formula, symmetry, method, formation energy from the elements [eV per atom]
rhombohedral Sr₃GaRhO₆ (strontium gallium rhodium oxide), No. 167, r2SCAN meta-GGA, -2.40